{"formula": "monoclinic Mo3TiS5Se3", "sg": "Cm, No. 8", "case": "substitutional As on the Se site (site 2 of 3), site fraction 1/6", "xc": "DFT-LDA", "remark": "doubtful: it includes the strain energy of another functional's geometry", "substitution energy [eV]": 1.5}
{"formula": "tetragonal CuCs2BrCl6", "sg": "I4/mmm, No. 139", "case": "substitutional I on the Br site, site fraction 1/4", "xc": "SCAN+rVV10", "remark": "doubtful: it includes the strain energy of another functional's geometry", "substitution energy [eV]": -0.2}